HSE06 on r²SCAN geometries predicts that an O atom (bonded to 4 In; 2.62 Å from the defect) at an O vacancy (charge +2; the missing O was bonded to 4 In; nearest metals In at 2.5 Å, In at 2.5 Å, In at 2.5 Å, In at 2.7 Å and In at 3.5 Å) in amorphous In<sub>2</sub>O<sub>3</sub> (a-In<sub>2</sub>O<sub>3</sub>) (remark: such values missed their lab check; a learned potential made the glass; the sign means little, as η is near 1) has a NQCC C_Q for ¹⁷O of -1.49 MHz.
DFT (r2SCAN) gives manganese replacing magnesium in MgAl<sub>2</sub>O<sub>4</sub> spinel a Bader charge of the Mn atom in charge state +3 of 2.02 e, a Bader charge of the Mn atom in charge state +2 of 1.92 e, a Bader charge of the Mn atom in charge state +1 of 1.77 e and a Bader charge of the Mn atom in charge state 0 of 1.46 e.